second intermediate in the aqueous cleavage of the Si-H bond of Si(SiH3)2F-H (a cluster model of silicon) by water (helped by H3PO4), 3 further explicit waters, etchant at 1 mol/L, associative path; at this point: adduct by B3LYP-D4/C-PCM => Si–H distance to the leaving group 1.484 angstrom, new Si–O bond length 2.041 angstrom, ∠(new ligand–central atom–leaving group) 85 deg
second transition state in the aqueous oxidation of the Si-H bond of SiH(SiH3)(OH)-H (a cluster model of silicon) by peracetic acid, 3 further explicit waters, etchant at 1 mol/L, multistep oxidation; at this point: 2 H transfers by B3LYP-D4/C-PCM => Si–H distance to the leaving group 1.492 angstrom, absolute value of the imaginary frequency 431 cm^-1
second transition state in the aqueous oxidation of the Si-H bond of Si-H on the dimer of a nine-atom cage cut from Si(100) and capped with H (a cluster model of silicon) by H2O2 with NH3, 3 further explicit waters, etchant at 1 mol/L, its parts already together, multistep oxidation; at this point: H-O forms, Si-H breaks and O-O breaks by B3LYP-D4/C-PCM => Si–H distance to the leaving group 1.579 angstrom, absolute value of the imaginary frequency 645 cm^-1
the second transition state in the aqueous cleavage of the Si-H bond of SiH(SiH3)(OH)-H (a cluster model of silicon) by water, 3 further explicit waters, in pure water, associative path; at this point: Si-H breaks and H transfer by B3LYP-D4/C-PCM => Si–H distance to the leaving group 1.736 angstrom, absolute value of the imaginary frequency 984 cm^-1
first transition state in the aqueous oxidation of the Si-H bond of Si(OH)3-H by H2O2 with NH3, 3 further explicit waters, etchant at 1 mol/L, its parts already together, multistep oxidation; at this point: Si-O forms by B3LYP-D4/C-PCM => Si–H distance to the leaving group 1.473 angstrom, absolute value of the imaginary frequency 62 cm^-1, bond-forming Si–O distance 2.497 angstrom, angle between the incoming and leaving groups at the reaction center 72 deg
second intermediate in the aqueous cleavage of the Si-H bond of Si-H at a corner of a ten-atom cage cut from silicon and capped with H, as on a (111) face (a cluster model of silicon) by water (helped by NH3), 3 further explicit waters, etchant at 1 mol/L, associative path; at this point: with the bond broken and a new group on the center by B3LYP-D4/C-PCM => Si–H distance to the leaving group 3.432 angstrom, new Si–O bond length 1.660 angstrom, ∠(new ligand–central atom–leaving group) 38 deg
reactant complex of the gas-phase silylation WH2Cp2 + Si2Cl6 → WH(SiCl3)Cp2 + SiHCl3, singlet by ωB97X-D3(BJ) => Si–H distance (bond formed in the reaction) 2.93 angstrom, Si–H Mayer BO (bond made in the reaction) 0.03
gas-phase conversion of SiH2I2 to SiHI2NHC(CH3)3 via protonolysis by (CH3)3CNH2 with release of H2 by ωB97X-D3(BJ) => r(Si–H) of the reacting bond in the first reactant 1.48 angstrom, Mayer bond order of the first reactant's reacting silicon–hydrogen bond 0.94, Si partial charge in the first reactant (Hirshfeld scheme) 0.24 e, r(H-N) for the reacting bond of reactant 2 1.02 angstrom, Mayer bond order (MBO) of the reactive H–N bond in the second reactant 0.99
transition state of the gas-phase ligand exchange WH2Cp2 + SiCl4 → WHCp2Cl + SiHCl3, singlet path by ωB97X-D3(BJ) => r(Si–H) for the bond being formed 1.49 angstrom, Mayer bond order between the bond-forming Si and H atoms 0.70
second transition state in the aqueous oxidation of the Si-H bond of SiH(OH)2-H by HO2⁻, 3 further explicit waters, etchant at 1 mol/L, multistep oxidation; at this point: H-O forms, Si-H breaks, O-O breaks and H transfer by B3LYP-D4/C-PCM => Si–H distance to the leaving group 1.620 angstrom, absolute value of the imaginary frequency 664 cm^-1
gas-phase insertion SiH(N(CH3)2)3 + GeH2 → CH3N(CH3)Si(GeH3)(N(CH3)2)N(CH3)CH3 by ωB97X-D3(BJ) => r(Si–H) of the reacting bond in the first reactant 1.49 angstrom, Mayer bond order of the first reactant's reacting silicon–hydrogen bond 0.97, Si partial charge in the first reactant (Hirshfeld scheme) 0.41 e
gas-phase conversion of SiH2I2 to SiHI2N(CH3)2 via protonolysis by HN(CH3)2 with release of H2 by ωB97X-D3(BJ) => r(Si–H) of the reacting bond in the first reactant 1.48 angstrom, Mayer bond order of the first reactant's reacting silicon–hydrogen bond 0.94, Si partial charge in the first reactant (Hirshfeld scheme) 0.24 e, r(H-N) for the reacting bond of reactant 2 1.01 angstrom, Mayer bond order (MBO) of the reactive H–N bond in the second reactant 0.98
fourth transition state in the aqueous oxidation of the Si-H bond of SiH(NH2)2-H (a cluster model of hydrogen-rich nitride or polysilazane) by HO2⁻, 3 further explicit waters, etchant at 1 mol/L, multistep oxidation; at this point: H-O forms, Si-H breaks, O-O breaks and H transfer by B3LYP-D4/C-PCM => Si–H distance to the leaving group 1.626 angstrom, absolute value of the imaginary frequency 717 cm^-1
first transition state in the aqueous cleavage of the Si-H bond of Si(OSiH3)(SiH3)2-H (a cluster model of silicon's native oxide) by water (helped by H3PO4), 3 further explicit waters, etchant at 1 mol/L, associative path; at this point: Si-O forms by B3LYP-D4/C-PCM => Si–H distance to the leaving group 1.521 angstrom, absolute value of the imaginary frequency 86 cm^-1, bond-forming Si–O distance 1.922 angstrom, angle between the incoming and leaving groups at the reaction center 82 deg
the transition state of the gas-phase ligand exchange SiH2Cl2 + Si(CH3)3(N(CH3)2) → SiHCl2N(CH3)2 + SiH(CH3)3, singlet path by ωB97X-D3(BJ) => r(Si–H) for the bond being formed 1.65 angstrom, Mayer bond order between the bond-forming Si and H atoms 0.51
second intermediate in the aqueous cleavage of the Si-H bond of SiF3-H by F⁻ with NH4⁺, 3 further explicit waters, etchant at 1 mol/L, its parts already together, associative path; at this point: adduct by B3LYP-D4/C-PCM => Si–H distance to the leaving group 1.491 angstrom, new Si–O bond length 1.986 angstrom, ∠(new ligand–central atom–leaving group) 87 deg
vapor-phase conversion of SiH(OCH3)3 and BH3 into SiH2(OCH3)2 and BH2OCH3 by exchange of ligands by ωB97X-D3(BJ) => Si-H bond length in the first product (bond formed by the reaction) 1.48 angstrom, Mayer bond index for the Si-H bond formed in the first product 0.95, Hirshfeld partial charge on the Si atom of the first product 0.44 e, B–O internuclear separation for the new bond in the second-listed product 1.34 angstrom, MBO(B–O) for the new bond in the second product 1.38, Hirshfeld atomic charge of B in the second reaction product 0.19 e
gas-phase abstraction SiH(N(CH3)2)3 + F → Si(N(CH3)2)3 + HF by ωB97X-D3(BJ) => r(Si–H) of the reacting bond in the first reactant 1.49 angstrom, Mayer bond order of the first reactant's reacting silicon–hydrogen bond 0.97, Si partial charge in the first reactant (Hirshfeld scheme) 0.41 e